## w-AlN, oxygen–germanium complex (O(N)–Ge(Al)), charge -1, spin 1/2, about C1 symmetry, nucleus: Al with 4 N at 1.88 to 1.90 Å, 5.15 Å from the atom with the most spin
PBEsol on HSE06 geometries results
remark: this charge is never the stable one; the isotropic part lacks core polarization
isotropic ²⁷Al HFCC: 17.8 MHz
b(²⁷Al) = (A_∥ − A_iso)/2: 1.02 MHz

## theta-Al2O3 (C2/m), magnesium-on-aluminum substitution (Mg(Al)), charge 0, spin 1/2, on the Al site with 6 O at a mean 1.93 Å, about C1 symmetry, nucleus: Al with 4 O at 1.73 to 1.83 Å, 1.83 Å from the atom with the most spin
r²SCAN on HSE06 geometries results
remark: HSE06, which gave the structure, may spread the hole too far; the isotropic part lacks core polarization
isotropic ²⁷Al HFCC: -18.8 MHz
b(²⁷Al) = (A_∥ − A_iso)/2: 0.73 MHz